According to r2SCAN+rVV10, HfCl4 adsorbed on a full inhibitor layer of (dimethylamino)trimethylsilane (bound by SiMe3(NMe2) → SiC5H14N* + ½ H2; 1.9 per nm²), less one molecule per cell, on clean ruthenium (0001) surface (A = 1.57 nm² per cell) has a shortest distance from the molecule's Cl to the surface's Ru of 2.48 Å, a shortest distance from the molecule's Hf to the surface's Ru of 2.55 Å, a height of the precursor's Hf above the undisturbed layer's top heavy atom of -2.3 Å and a net Bader charge of the adsorbed molecule of -0.50 e.